Simulation summary

When a sheet of BiSb3Se4Te2 (-0.8% biaxial strain in its plane) is calculated with r2SCAN+rVV10, the ionization energy is 5.8 eV.
We ran HSE06@PBE on a free-standing 2D crystal of HfSe2 and found that its ionization energy is 5.9 eV.
We ran r2SCAN meta-GGA on a free-standing 2D crystal of SnAsSe3 and found that its ionization energy is 5.3 eV.
When a sheet of ZrS2 (-2% biaxial strain in its plane) is calculated with HSE06@PBE, the ionization energy is 6.8 eV.
When a free-standing 2D crystal of SnPtS4 (in-plane εxx = εyy = -1%) is calculated with PW91, the ionization energy is 6.1 eV.
We ran rev-vdW-DF2 on a free-standing 2D crystal of InSbSe3 (fixed BiSbSe3 cell) (remark: doubtful) and found that its ionization energy is 5.7 eV.
We ran PBE+D3(BJ) on a free-standing 2D crystal of Bi3SbS6 (remark: doubtful) and found that its ionization energy is 6.1 eV.
We ran revPBE+D3(BJ) on a sheet of SiS2 and found that its ionization energy is 5.2 eV.
When a free-standing 2D crystal of Bi2SSe2 is calculated with HSEsol, the ionization energy is 6.5 eV.
We ran MS2 on a sheet of GeC (-0.8% uniaxial strain along a shortest lattice vector) and found that its ionization energy is 4.9 eV.
When a free-standing 2D crystal of PdTe2 (in-plane εxx = εyy = -1%) is calculated with r2SCAN meta-GGA, the ionization energy is 5.3 eV.
We ran r2SCAN meta-GGA on a free-standing 2D crystal of Cs2Se and found that its ionization energy is 2.4 eV.
We ran DFT (PBEsol) on a free-standing 2D crystal of As4Se3S3 (remark: doubtful) and found that its ionization energy is 5.4 eV.
When a sheet of PTeAsSe2 is calculated with LAK (remark: doubtful: the k-points may have missed a band edge, or a crossing of bands), the ionization energy is 4.7 eV.
When a free-standing 2D crystal of MoS2 (in-plane εxx = εyy = -2.4%) is calculated with HSE06@PBE, the ionization energy is 6.0 eV.
When a sheet of AuCl is calculated with DFT (PBE), the ionization energy is 5.8 eV.
When a free-standing 2D crystal of Bi2Te2S is calculated with PBE0@PBE, the ionization energy is 6.2 eV.
When a free-standing 2D crystal of CaCdCl4 (in-plane uniaxial ε = +3%, ⊥ shortest lattice translation, other dimensions kept constant) is calculated with HSE06 hybrid DFT, the ionization energy is 9.0 eV.
When a free-standing 2D crystal of BiSbSe2Te (in-plane εxx = εyy = +3%) is calculated with HSE06@PBE, the ionization energy is 6.2 eV.
We ran DFT (PBE) on a free-standing 2D crystal of HfSeTe (in-plane εxx = εyy = +1%) and found that its ionization energy is 4.8 eV.
We ran HSE06@PBE on a sheet of GeP and found that its ionization energy is 6.0 eV.
We ran r2SCAN+D3(BJ) on a sheet of BaSn3O4 (remark: doubtful) and found that its ionization energy is 5.6 eV.
When a sheet of PtTe2 is calculated with DFT (PBEsol), the ionization energy is 4.8 eV.
When a free-standing 2D crystal of AsSbSTe2 (in-plane εxx = εyy = +0.8%) is calculated with DFT (PBE) (remark: doubtful), the ionization energy is 5.9 eV.
When a free-standing 2D crystal of PbSnO2 (in-plane uniaxial ε = +2%, ⊥ shortest lattice translation, other dimensions kept constant) is calculated with optB88-vdW, the ionization energy is 4.8 eV.
We ran r2SCAN+D3(BJ) on a free-standing 2D crystal of Bi2Sb2Te3Se3 and found that its ionization energy is 5.5 eV.
When a free-standing 2D crystal of Cd2SnBr6 is calculated with LDA+U, the ionization energy is 6.7 eV.
We ran DFT (PBEsol) on a sheet of Pb2SSe (remark: doubtful) and found that its ionization energy is 4.4 eV.
We ran HSE06@PBE on a free-standing 2D crystal of Sb3InSe2Te4 (in-plane uniaxial ε = +0.75%, ⊥ shortest lattice translation) (remark: doubtful) and found that its ionization energy is 5.2 eV.
We ran HSE06@PBE on a free-standing 2D crystal of Ga2SeS (in-plane εxx = εyy = +4.5%) (remark: doubtful) and found that its ionization energy is 6.2 eV.
When a sheet of InTeI (+3% uniaxial strain along a shortest lattice vector) is calculated with PW91, the ionization energy is 6.3 eV.
When a sheet of Zr2SSe3 is calculated with DFT-LDA, the ionization energy is 5.8 eV.